Simulation summary

With r²SCAN, we obtain for the recoil ejection of HfCl4 from the surface of initially bare amorphous HfO2, then modified (added HCl: 7.5 per nm²) (kick along the outward normal to the group HfCl4 as a whole with ligands that it shared with its neighbours, which has 2 Hf-Cl and 2 Cl-Hf bonds to the surface and whose Hf lies 2.09 Å below the highest atom, 1.19 nm² cell at 0 K) (remark: a learned potential made the glass) an average Bader charge on the bonded Hf neighbours prior to recoil of 2.58 e.
Calculations on the C–Sn complex ($\mathrm{C_{O}}$–$\mathrm{Sn_{Si}}$) in quartz (SiO$_2$) in #154 (in its lowest form at each charge) with r²SCAN (remark: the spin is unsure; not checked against measurements) yield a lowest eigenvalue of the elastic dipole tensor in charge state 0 (positive for lattice expansion) of 1.6 eV, an intermediate principal elastic dipole component, charge 0 (sign convention: positive = expansive) of 4.6 eV and a highest principal component of the elastic dipole tensor, P$_{max}$ (charge state 0, positive for expansion of the host) of 10.7 eV.
With r2SCAN+rVV10, we obtain for HBr adsorbed on bare monoclinic ZrO2(001) (coverage 0.93 per nm², reacted: split into Br (on Zr) and H (on O), 1 Br-H bond opened) (remark: the surface is metastable, as it has a lower form) a Σq_Bader over the original adsorbate atoms of -0.06 e and a vacuum level shift upon adsorption of 0.30 eV.
Calculations on the surface reaction CH$_3$C(C)NC(CH$_2$)NC(CH$_2$)CH$_2$* → CH$_3$C(C)NCCH$_2$* + CH$_2$C(CH$_2$)N* on η2 CuAl(001) (Al/Cu termination, b < c < a setting) with r2SCAN+rVV10//rev-vdW-DF2 (remark: the same calculation in rev-vdW-DF2 missed its lab check) yield an activation energy (E$_a$) relative to the adsorbed reactant state of 1.36 eV.
Calculations on aqueous [Sn(H3SiO4)2(OH)2(H2O)2] (octahedral, singlet, ligand bound by 2 O, protonated at O ×6; ligand, in any protonation state: silicate) with B3LYP-D4/C-PCM with no outer waters yield a highest harmonic frequency of 3818 1/cm.
With r2SCAN+rVV10, we obtain for an O atom (bonded to N and Si of the surface) of adsorbed atomic O on a-Si$_2$N$_2$O with 1.7 NH$_2$/nm², 3.4 OH/nm² and 3.4 NH/nm² (coverage 0.85 per nm²) (remark: one small patch, and a learned potential made the glass; the surface is metastable, as it has a lower form; a bond of the surface opens) an O(adsorbate)-N(surface) bond distance of 1.49 Å, an O(adsorbate)-Si(surface) bond distance of 1.67 Å and a height z (z = 0 at the top heavy atom of the adsorbate-free surface) of -1.5 Å.
Calculations on interstitial O in cubic Y2O3 in Ia-3 (net spin 0 μB at charge 0 and 1 μB at charge -1, in a metastable form at charge 0) with DD-r2SCAN (remark: a lower electronic state was found; one charge is never the lowest (negative U); one vibration describes it poorly; the host also self-traps holes; such barriers missed their lab check, and real ones can be far lower) yield a classical h⁺ capture barrier (CCD curve crossing, q$_{initial}$ = -1) of 0.05 eV.
With collision-limit rate theory on ωB97M-V//ωB97X-D3(BJ), we obtain for the gas-phase protolysis ScCl3 + HBr → ScBrCl2 + HCl (remark: this method missed its lab check on rates; no saddle was found, and the real rate may be far lower) an upper bound on log₁₀(k$_∞$/k$_{coll}$) at 100 °C of -0.1, an upper bound on log₁₀(k$_∞$/k$_{coll}$) at 200 °C of -0.1, an upper bound on log₁₀(k$_∞$/k$_{coll}$) at 300 °C of -0.1 and an upper bound on log₁₀(k$_∞$/k$_{coll}$) at 400 °C of -0.1.
Calculations on Ga on Al's site next to a vacancy of Al in alpha-Al2O3 in R-3c (charge -1, spin 1, about C1 symmetry, nucleus: Al with 6 O at 1.83 to 1.96 Å, 1.87 Å from the atom with the most spin) with r2SCAN on HSE06 geometries (remark: the isotropic part lacks core polarization) yield an isotropic hyperfine parameter a for ²⁷Al of -11.4 MHz and a ²⁷Al dipolar hyperfine coupling b (A$_∥$ = a$_{iso}$ + 2b) of 0.50 MHz.
With HSE, we obtain for Ru on Ti's site in rutile TiO2 in P42/mnm (charge +3, spin 1/2, about Cs symmetry, nucleus: Ru with 6 O at 1.74 to 2.13 Å, part of the defect and with the most spin) (remark: transition-metal guests' couplings missed their lab check; the orbital term is left out, and may be large) a principal ¹⁰¹Ru hyperfine coupling constant of smallest magnitude of 38.0 MHz, an intermediate-magnitude principal value of the ¹⁰¹Ru hyperfine tensor of 40.0 MHz, a largest-magnitude principal value of the ¹⁰¹Ru hyperfine tensor of 135 MHz and a core-polarization part of the isotropic ¹⁰¹Ru hyperfine coupling of 23.4 MHz.
Calculations on the reaction Cd(NMe2)2* → Cd vacancy + Cd(NMe2)2(g) at a top Cd atom (originally bonded to 7 F) on CdF2(111) (1.50 nm² cell) with HSE06-D3(BJ)//r2SCAN+rVV10 (remark: not checked against measurements; a state may be metastable) yield an energy cost of releasing the etch product from the surface into the gas phase of 3.51 eV.
With B3LYP-D4/C-PCM, we obtain for the intermediate in the aqueous oxidation of the Si-H bond of Si(OSiH3)3-H (a cluster model of silicon's native oxide) by H2SO5 (3 further explicit waters, etchant at 1 mol/L, its parts already together, multistep oxidation; at this point: adduct) a d(Si–H) for the bond to the leaving group of 1.461 Å.
With r2SCAN+rVV10, we obtain for the reaction Si-O + HCl → Si-Cl + H-O of one molecule with one Si-O bond in amorphous Al2SiO5 (at one 1.57 Å bond picked for a low transition state, with the attacked Si bonded to 4 O, and the leaving O to 1 Si and 1 Al at an angle of 134° to the bond) (remark: a learned potential made the glass; other bonds change too; the attacked bond doesn't fully break; includes a lasting rearrangement of the glass) a ZPE correction to ΔE$_{rxn}$ (relative to the separated gas molecule and glass) of 0.15 eV.
Calculations on a Zn atom (neighbours O at 1.90, 1.95 and 2.06 Å; H at 1.66 Å; nearest metal Zn at 2.92 Å; 1.66 Å from the defect) at interstitial H (charge -1; as H on metal; nearest metals Zn at 1.7 Å, Ga at 1.7 Å, Zn at 2.7 Å, Zn at 3.0 Å and Zn at 3.1 Å) in amorphous Ga-Zn oxide (Ga:Zn = 1:2) with r²SCAN (remark: not checked against measurements; a learned potential made the glass; usually not the lowest form at this charge; without the cell's charged background, about 0.2 eV higher per unit of positive charge; with the core hole its sign may differ) yield an initial-state Zn 1s core-level binding energy shift relative to the Zn average in the defect-free film of 0.12 eV and a Zn 1s BE shift (initial state only, same atom, defective minus pristine) of 0.14 eV.
Calculations on the reaction Hf* + 4 F* + iPrOH(g) → Hf vacancy + HfF3(OiPr)(g) + HF(g) at a top Hf atom (originally bonded to 6 F; already out on the surface, 6.3 Å from its lattice site) on fluorinated m-HfO$_2$($\bar{1}$11) with 18.3 F/nm² (in a rebuilt form of the surface, 1.31 nm² cell) with RPBE//r2SCAN+rVV10 (remark: r2SCAN+rVV10 missed its lab check on which materials etch; the surface has many rebuilt forms, and lower ones may exist; the surface is metastable, as it has a lower form) yield an overall reaction energy, normalised to the number of atoms removed of 1.31 eV.
Calculations on lone gallium atom on a free-standing one-layer 1T-ZrS$_2$ membrane with two S vacancies, one in each face and as near each other as possible with HSE06+rVV10 on r2SCAN+rVV10 geometries (remark: not checked against measurements; may not be converged; the empty opening is metastable; assumes that the spin changes freely) yield a penetration barrier through the sheet from the landing site of 0.21 eV.
Calculations on the aqueous cleavage of the Si-N bond of Si(OH)3-NHSiH3 (a cluster model of silicon nitride) by water (1 further explicit water, in pure water, associative path) with DLPNO-CCSD(T)/CBS//B3LYP-D4 plus ωB97M-V/SMD solvation (remark: this method missed its lab check; the change with temperature is unreliable; ωB97M-V's Si-N barriers are far below those from measured etch rates) yield a log10 of the Eyring rate constant per bond (s⁻¹) in pure water at 80 °C of -4.7 and a log10 of the Eyring rate constant per bond (s⁻¹) in pure water at 160 °C of -3.0.
With HSE, we obtain for Pt on Al's site in wurtzite AlN in P63mc (charge 0, spin 3/2, about C3v symmetry, nucleus: N with 3 Al at 1.87 Å and 1 Pt at 2.10 Å, 2.1 Å from the atom with the most spin) a net p-electron spin within the atom's projector augmented-wave sphere of 0.163 electrons.
Calculations on splitting of Hf(HBr)NBr$_2$* into HfNBr$_2$* + HBr* on the mixed hafnium/nitrogen-terminated HfN(100) surface with harmonic transition-state theory on optB88-vdW//rev-vdW-DF2 (remark: the same calculation in rev-vdW-DF2 missed its lab check on barriers; freeing the products takes more than this barrier; a reactant or product has no intact minimum) yield a log10 of the forward rate coefficient in s⁻¹ at 200 °C of 11.9, a log10 of the forward rate coefficient in s⁻¹ at 300 °C of 11.9 and a log10 of the forward rate coefficient in s⁻¹ at 400 °C of 12.0.
With r2SCAN+rVV10//rev-vdW-DF2, we obtain for the reaction Ru(EtCp)(dmpd)* → Ru(dmpd)* + (EtCp)* on Ru(10-15) precovered with 5.9 CO per nm² (1.69 nm² cell, dmpd: 2,4-dimethylpentadienyl) (remark: the same calculation in rev-vdW-DF2 missed its lab check on clean surfaces' barriers; any barrier to entering the layer is left out; no saddle was found on the path) a barrier along the proposed path, relative to the gas-phase reactant of -4.11 eV.
Calculations on a surface Ga atom (bonded to 3 N, and to Cl of the adsorbate; 0.1 Å below the adsorbate-free surface's top heavy atom; Ga-N 1.84 to 1.95 Å, Ga-adsorbate Cl 2.34 Å; one of 2 alike) beside intact adsorbed TaCl5 on bare GaN(10-10) (coverage 1.01 per nm²) with HSE06 ΔSCF on r2SCAN+rVV10 geometries (remark: its lab check passed, but had no case like this; partly dissociated, with a bond stretched by over 18%) yield a Ga 2p3/2 chemical shift referenced to the substrate's own Ga 2p3/2 line of 0.31 eV.
With optB88-vdW on rev-vdW-DF2 geometries, we obtain for an ordered monolayer of the thiol C12H26S (R-SH → RS* + ½ H2, R = dodecyl) on pristine Al(111) (4.15 molecules per nm², 2 per cell) (remark: not checked against measurements; a thicker slab binds a little more weakly) a ΔE$_{rxn}$ per molecule (vs uncoated surface + gas, negative if favourable) of -2.59 eV.
With GGA-PBEsol, we obtain for randomly placed interstitial C atoms in CoSi$_2$ in #225 (5.8 per 100 lattice sites, begun on the site that a learned potential chose) (remark: the interstitials may not be on their most stable site; many defects may have changed form on relaxing; not fully relaxed) a shortest Co–Co distance of 2.54 Å, a closest Co···Si contact of 2.08 Å and a shortest Si–Si distance of 2.33 Å.
Calculations on a Zn atom (bonded to 4 O at 1.92 to 2.06 Å) in amorphous InGaZnO_x (In/Ga/Zn molar ratio 2/1/3) (defect-free, quenched sample 7) with HSE06 on r2SCAN geometries (remark: such values missed their lab check; a learned potential made the glass) yield a ⁶⁷Zn quadrupolar coupling constant C_Q of 24.6 MHz.